Calculated properties

formula & symmetry & method & result \\
\hline
Cu2GaAlO4 & P-3m1 & r2SCAN & Ga NQCC (absolute value) 8.49 MHz; frequency of the uppermost Ga NQR line 4.24 MHz; EFG V$_{zz}$ (Al) 1.24 ×10²¹ V/m²; asymmetry parameter η of the Al EFG tensor 0.00; Al NQCC (absolute value) 4.38 MHz; frequency of the uppermost Al NQR line 1.31 MHz \\
NaSr$_2$LaSe$_4$ (sodium strontium lanthanum selenide) & P2/m, No. 10 & r²SCAN+rVV10 & La NQCC (absolute value) 29.9 MHz; frequency of the uppermost La NQR line 6.34 MHz \\
Nb-Mn-Ru compound Nb$_2$MnRu$_3$ & P6$_3$/mmc, No. 194 & r2SCAN & Mn NQCC (absolute value) 25.5 MHz; frequency of the uppermost Mn NQR line 7.63 MHz; EFG V$_{zz}$ (Ru) -3.82 ×10²¹ V/m²; asymmetry parameter η of the Ru EFG tensor 0.00; Ru NQCC (absolute value) 42.5 MHz; frequency of the uppermost Ru NQR line 12.7 MHz \\
Nb-V-Pd compound Nb$_6$VPd & I4/mmm, No. 139 & r2SCAN & Pd NQCC (absolute value) 23.7 MHz; frequency of the uppermost Pd NQR line 7.11 MHz \\
Os$_2$GdLaP$_2$O$_2$ & P4mm, No. 99 & r2SCAN & Gd NQCC (absolute value) 350 MHz; frequency of the uppermost Gd NQR line 175 MHz; EFG V$_{zz}$ (O) -0.97 ×10²¹ V/m²; asymmetry parameter η of the O EFG tensor 0.01; O NQCC (absolute value) 0.603 MHz; frequency of the uppermost O NQR line 0.181 MHz \\
Y-Co-Ru-Zn compound Y$_2$CoRuZn & Imm2, No. 44 & r2SCAN & Zn NQCC (absolute value) 23.2 MHz; frequency of the uppermost Zn NQR line 6.47 MHz \\
HfZrNb14 & Cmmm & r2SCAN & Zr NQCC (absolute value) 5.35 MHz; frequency of the uppermost Zr NQR line 1.60 MHz \\
Sr-Ir-Ga-Sn compound SrIrGaSn & R3m, No. 160 & r2SCAN & Ga NQCC (absolute value) 54.1 MHz; frequency of the uppermost Ga NQR line 27.1 MHz; EFG V$_{zz}$ (Sn) 3.69 ×10²¹ V/m²; asymmetry parameter η of the Sn EFG tensor 0.00 \\
C9H15NOS & P-1 & r²SCAN+rVV10 & N NQCC (absolute value) 5.02 MHz; frequency of the uppermost N NQR line 3.79 MHz; EFG V$_{zz}$ (S) 15.9 ×10²¹ V/m²; asymmetry parameter η of the S EFG tensor 0.48; S NQCC (absolute value) 26.7 MHz; frequency of the uppermost S NQR line 13.8 MHz \\
Y5Mn2Bi & I4/mcm & r2SCAN & Bi NQCC (absolute value) 8.79 MHz; frequency of the uppermost Bi NQR line 1.46 MHz \\
Chevrel-phase Mo$_6$MnSe$_8$ & R$\bar{3}$, No. 148 & r2SCAN & Mo NQCC (absolute value) 1.45 MHz; frequency of the uppermost Mo NQR line 0.421 MHz \\
MgZnTe$_2$O$_6$ & C2/c, No. 15 & r2SCAN & Zn NQCC (absolute value) 17.6 MHz; frequency of the uppermost Zn NQR line 5.17 MHz; EFG V$_{zz}$ (Te) -44.5 ×10²¹ V/m²; asymmetry parameter η of the Te EFG tensor 0.08 \\